Computed values

At the LDA level, Al4N3P (P-43m) (+1.5% (001) biaxial strain) shows a calculated band gap of 0.00 eV.
According to HSE06, Ag2SnSSe2 (Cmc21) has a calculated band gap of 0.84 eV.
At the HSE06 level, Pt5Pd (P2/m) shows a calculated band gap of 0.00 eV.
According to r2SCAN, Cs3P (P6/mmm) has a calculated band gap of 0.00 eV.
At the r2SCAN level, HfWB2 (Amm2) shows a calculated band gap of 0.00 eV.
According to HSE06, ordered AlP0.8Sb0.2 (R3m) (under biaxial strain of +1% in the (0001) plane, other dimensions fixed) has a calculated band gap of 0.68 eV.
At the HSE06 level, HfNbC2 (R-3m) (under biaxial strain of +3% in the (11-20) plane, other dimensions fixed) shows a calculated band gap of 0.00 eV.
At the HSEsol level, Cu5Ge (R32) shows a calculated band gap of 0.00 eV.
At the rVV10 level, ZrSeTe (C2/m) (ε_[100] = +0.8%, uniaxial) shows a calculated band gap of 0.00 eV.
At the HSE06 level, SrRhGe3 (I4mm) (under 5 GPa pressure) shows a calculated band gap of 0.00 eV.
According to PBEsol+DMFT, VTaC2 (R-3m) (on the lattice of HfTaC2) has a calculated band gap of 0.00 eV.
According to HSE06, ordered GaP0.5Sb0.5 (C2/m) has a calculated band gap of 0.00 eV.